regular Al-O bonding site near the all-amorphous interface of Al2O3 on InGaZn4O7, 0.9 Å into the amorphous Al2O3 from interface 1, total charge 0, reaction: Al-O + H2 → Al-H + H-O
functional: RPBE
remark: one path at one site in one model; not checked against measurements
energy of the transition state relative to the neutral site alone and H2 in the gas: 2.45 eV
energy of the final state relative to the neutral site alone and H2 in the gas: 1.94 eV

the aqueous cleavage of the Si-Si bond of SiH2(SiH3)-SiH3 (a cluster model of silicon) by two HF, 3 further explicit waters, etchant at 1 mol/L, its parts already together, direct path with no adduct
functional: ωB97M-V/SMD//B3LYP-D4
remark: this method missed its lab check
Gibbs energy of the reactant complex relative to the separated reactants (25 °C): 30.2 kJ/mol
Gibbs energy of the transition state relative to the separated reactants (Si-F forms, Si-Si breaks and 5 H transfers, 25 °C): 121.7 kJ/mol
Gibbs energy of the product complex relative to the separated reactants (25 °C): -52.0 kJ/mol

a-In–Ga–Zn–O with cation ratio In:Ga:Zn = 1:1:2, O atom (neighbours Zn at 1.88 Å (which has 3 O), Zn at 2.09 Å (4 O), In at 2.13 Å (5 O), In at 2.26 Å (6 O); 2.23 Å from the defect) at an O vacancy (charge +2; the missing O was bonded to 1 Ga and 2 Zn; nearest metals Zn at 1.9 Å, Zn at 2.1 Å, Ga at 2.6 Å, Ga at 3.1 Å and Zn at 3.2 Å)
functional: r2SCAN with a full core hole
remark: such values missed their lab check; a learned potential made the glass
shift of the onset of the O K-edge absorption (relative to the same atom without the defect): 0.30 eV
shift of the centroid of the O K-edge absorption (relative to the same atom without the defect): -0.02 eV

am-Ga2O3, O atom (bonded to 3 Ga; 3.63 Å from the defect) at interstitial H (charge +1; as a hydroxyl; nearest metals Ga at 2.3 Å, Ga at 2.4 Å, Ga at 2.4 Å, Ga at 2.8 Å and Ga at 3.0 Å)
functional: HSE06 on r2SCAN geometries
remark: such values missed their lab check; a learned potential made the glass
quadrupole coupling C_Q of ¹⁷O: -5.91 MHz

LuNi (space group #62), r2SCAN structure, axes b < c < a
functional: HSE06
product ρλ of resistivity and mean free path (constant mean free path, along a): 12.4 ×10⁻¹⁶ Ω m²
product ρλ of resistivity and mean free path (constant mean free path, along b): 9.96 ×10⁻¹⁶ Ω m²
product ρλ of resistivity and mean free path (constant mean free path, along c): 24.3 ×10⁻¹⁶ Ω m²
product ρλ of resistivity and mean free path (constant mean free path, from the conductivity's mean over directions): 13.5 ×10⁻¹⁶ Ω m²

a-In–Ga–Zn–O with cation ratio In:Ga:Zn = 3:1:2, In atom (bonded to 6 O; 3.02 Å from the defect) at interstitial H (charge -1; as a hydroxyl; nearest metals Zn at 2.3 Å, Ga at 2.4 Å, Zn at 2.7 Å, In at 2.8 Å and Ga at 2.8 Å)
functional: r²SCAN
remark: such values missed their lab check, which had only other elements; a learned potential made the glass; it may ionize in a larger cell; metals trap two of the electrons, and in HSE06 such forms are almost never as stable as charge +1; includes a lasting rearrangement of the glass
quadrupole coupling C_Q of ¹¹⁵In: -265 MHz
field-gradient asymmetry η: 0.44

a-In–Ga–Zn–O with cation ratio In:Ga:Zn = 4:2:3, In atom (neighbours O at 2.15, 2.17, 2.27, 2.28 and 2.31 Å; H at 1.80 Å; nearest metal In at 3.04 Å; 1.8 Å from the defect) at interstitial H (charge -1; as H on metal; nearest metals In at 1.8 Å, Zn at 2.3 Å, In at 2.8 Å, Zn at 3.0 Å and Zn at 3.1 Å)
functional: LAK ΔSCF on r2SCAN geometries
remark: not checked against measurements; a learned potential made the glass; usually not the lowest form at this charge; without the cell's charged background, about 0.2 eV higher per unit of positive charge
core-level In 3d binding-energy shift (relative to its element's mean in the defect-free film): -0.12 eV

bare TiN(100) slab, reaction [C4H7O]* + MoF6 → F* + [C4H7O]MoF5* at a full inhibitor layer of butanal (bound by butanal → C4H7O* + ½ H2; 5.6 per nm²), less one molecule per cell,, 1.78 nm² cell, gas at 10 Pa
functional: transition-state theory on r2SCAN+rVV10
remark: not checked against measurements; a lower path may exist; from a constrained structure, not a true saddle; the product can fall back, so it assumes a further step that takes 1 s; the top may be a constrained point on the way into the layer; with estimated vibrations
log10 of the net rate per site in s⁻¹, ignoring competing reactions (250 °C): -15.8
log10 of the net rate per site in s⁻¹, ignoring competing reactions (400 °C): -12.3
log10 of the net rate per site in s⁻¹, ignoring competing reactions (550 °C): -10.1

methylated silica glass (SiCOH) with three Si atoms per methyl group (simulation cell Si30C10O55H30), one Cl2 molecule, at one cell's bottleneck, centred 1.67 Å from the nearest atom of the undisturbed glass, closest contact Cl to H 2.56 Å
functional: PBE0-D3(BJ) on r2SCAN+rVV10 geometries
remark: not checked against measurements; the glass is a bond-switching model; the top is approximate, as no saddle converged
barrier to permeation (highest point of the easiest path through the glass, relative to the free gas): -0.08 eV
barrier to diffusion (highest point of the easiest path through the glass, relative to the lowest site): 0.38 eV

N_O defect near the interface between amorphous Al2O3 and the amorphous InGaZnO4 beneath it, 2.7 Å into the amorphous InGaZnO4 from interface 2
functional: HISS
remark: one site in one model; shallow levels aren't counted; includes a wider rearrangement of the stack
stable charge with the Fermi level at the VBM of amorphous InGaZnO4: 3 e
stable charge with the Fermi level at the CBM of amorphous InGaZnO4: -1 e

amorphous SiO2 with 4.1×10¹⁴ OH/cm², reaction O-H* + MoCl5 → O-MoCl4* + HCl at a full inhibitor layer of pivalic acid (bound by tBuCOOH + OH* → C5H9O2* + H2O; 2.8 per nm²), less one molecule per cell,, 1.45 nm² cell, gas at 10 Pa
functional: transition-state theory on HSE06-D3(BJ)//r2SCAN+rVV10
remark: not checked against measurements; one patch of a glass that a learned potential made; the slab has a lower form; with estimated vibrations
Arrhenius activation energy of the reaction from the adsorbed state (400 °C): 1.13 eV
log10 of the rate constant of the reaction from the adsorbed state in s⁻¹ (400 °C): 4.7
log10 of the reverse rate constant in s⁻¹ (400 °C): 8.1
log10 of the reaction probability per collision (400 °C): -4.5

gas-phase reaction Zn(iPr)2 → ZnH(iPr) + propene
functional: ωB97M-V//PBE0-D3(BJ)
remark: not checked against measurements
activation enthalpy at 298 K (one step): 185.7 kJ/mol
Gibbs energy of activation at 298 K and 1 bar (one step): 186 kJ/mol
Gibbs energy of activation at 500 K and 1 bar (one step): 186 kJ/mol
Gibbs energy of activation at 700 K and 1 bar (one step): 187 kJ/mol

RuAl (space group #221), (210) surface plane, 16.0 Å slab, relaxed in the 1×1 cell, cut between atomic planes 0.67 Å apart, with Ru outermost on one side and Al on the other, on the side cut with Al outermost, for the Ru atom 0.52 Å below the outermost atom
functional: r²SCAN
remark: r2SCAN probably overstates the clean faces' magnetism
outward displacement from the bulk site: -0.02 Å
lateral displacement from the bulk site: 0.09 Å
Bader charge: -1.96 e
shortest Ru-Al distance: 2.459 Å
atomic magnetic moment: 0.05 μB

B11 ZrAg
functional: r2SCAN + Boltzmann transport with electron-phonon scattering
remark: this method missed its lab check on Hall coefficients for a constant mean free path
ordinary weak-field Hall coefficient at 295 K (negative if electron-like) (field along a): 2.15 ×10⁻¹⁰ m³/C
ordinary weak-field Hall coefficient at 295 K (negative if electron-like) (field along c): 0.486 ×10⁻¹⁰ m³/C
ordinary weak-field Hall coefficient at 295 K (negative if electron-like) (averaged over directions): 1.59 ×10⁻¹⁰ m³/C
phonon-limited Hall mobility at 295 K (from the means over directions): 10 cm²/(V s)

extra Al atom in amorphous sp²-bonded BN, charge +1, mean over cells
functional: DD-PBE0 on r2SCAN geometries
remark: not checked against measurements; the glass is a bond-switching model; an electronic state is unsure; may be too low, as a lower state was found; a lower path may be missing
barrier to migrate 10 Å from its lowest site: 5.20 eV

MoS⁺ formation from gas-phase MoOS (e⁻ + MoOS → MoS⁺ + O + 2e⁻)
functional: CCSD(T)//ωB97X-D3(BJ)
remark: not checked against measurements; some of this molecule's thresholds have a large triples correction; spin-contaminated
thermochemical threshold energy at 0 K: 13.68 eV

ZnInGaO4 (space group #160), sodium substituting for gallium, ordered model, charge -2, no free-carrier scattering, 1e20 defects/cm³, averaged over directions
functional: r2SCAN + T-matrix and Boltzmann transport
remark: this method missed its lab check on dopants that give free carriers; the defect's scattering is probably a little low; the real, disordered material conducts heat much less well
lattice thermal conductivity at 200 K: 34.4 W/(m K)
lattice thermal conductivity at 400 K: 15.4 W/(m K)
lattice thermal conductivity at 600 K: 10.0 W/(m K)

polar orthorhombic (Pca21) HfO2 with Be on 3.12% of the cation sites and compensating vacancies on 1.56% of the O sites, (001) film at +2% biaxial strain, one quasi-random Hf31BeO63 cell
functional: LDA
remark: not checked against measurements
lattice constant a: 5.286 Å
lattice constant b: 5.092 Å
lattice constant c: 4.923 Å

amorphous In-Ga oxide (In:Ga = 1:2), In atom (with a share of the trapped electrons; neighbours O at 2.13, 2.21, 2.27 and 2.57 Å; nearest metal In at 3.15 Å; 2.41 Å from the defect) at interstitial H (charge -1; as a hydroxyl; nearest metals In at 2.4 Å, In at 2.7 Å, In at 2.7 Å, In at 2.8 Å and In at 3.0 Å)
functional: r²SCAN
remark: such values missed their lab check, which had only other elements; a learned potential made the glass; it may ionize in a larger cell; metals trap two of the electrons, and in HSE06 such forms are almost never as stable as charge +1; includes a lasting rearrangement of the glass
quadrupole coupling C_Q of ¹¹⁵In: 315 MHz
field-gradient asymmetry η: 0.39

a bilayer of α-In2Se3 (fourfold side up) on α-In2Se3 (fourfold side down) in AbBcA AcBbA stacking, at -2% biaxial strain, sites lettered from the bottom, anions in capitals
functional: r2SCAN+rVV10
remark: not checked against measurements; a layer's own planes slip at some shifts, so it may keep its form only by symmetry
energy relative to AbBcA BaCcB stacking: 90.01 meV per unit cell
interlayer spacing between the facing atomic planes: 3.865 Å

the reaction Al(C2H5)3Cl* → Al(C2H5)3* + Cl* on Al-terminated θ-CuAl2(001)
functional: RPBE//rev-vdW-DF2
remark: the saddle is mainly another motion than the bond's breaking
activation barrier from the adsorbed reactant: 0.61 eV

clean Ge(100)-p(2×2) with buckled dimers, surface Ge atom (bonded to 3 Ge, and to Cl of the adsorbate; 0.5 Å below the adsorbate-free surface's top heavy atom) beside reacted BCl3 (split into BCl2 (on Ge) and Cl (on Ge)), coverage 0.78 per nm²
functional: r2SCAN on r2SCAN+rVV10 geometries
remark: other products may be lower
Bader charge of Ge (ground state): 0.43 e
Bader charge of Ge (with the core hole, counting its charge): 0.18 e

rutile TiO2 supercell (8 formula units) containing 1 oxygen vacancy and 2 Al substituting for Ti, lowest arrangement found, (101) film at -2% biaxial strain, space group P1, the ideal rutile cell's axes, single domain at 0 K and fixed strain
functional: PBEsol
remark: the same calculation in r2SCAN+rVV10 missed its lab check; undoped rutile TiO2 comes out much too soft
permittivity between fields of ±1 MV/cm (normal to the film): 63.5
polarization induced by 1 MV/cm (normal to the film, in the stiffer sense): 5.33 μC/cm²
energy density stored at 1 MV/cm (normal to the film, in the stiffer sense): 2.60 J/cm³

bare Ru(0001), triethylaluminium adsorbed on a full inhibitor layer of aniline (bound by aniline → C6H6N* + ½ H2; 1.9 per nm²), less one molecule per cell,, 1.57 nm² cell
functional: optB88-vdW//r2SCAN+rVV10
remark: not checked against measurements
molecular adsorption energy (negative if bound): -2.16 eV